Simulation summary

- the reaction Hf(cyclo[CCHCHCHCH])Cp(NH)* → Hf(cyclo[CCHCHCHCH])(Cp)* + NH* on Hf/N-terminated HfN(100): rev-vdW-DF2 Hf-N distance in the transition state (breaking bond) 3.29 Å, magnitude of the transition state's imaginary frequency (rigid slab) 110 cm-1, net Bader charge on the adsorbate in the transition state -1.34 e, zero-point correction to the forward barrier 0.03 eV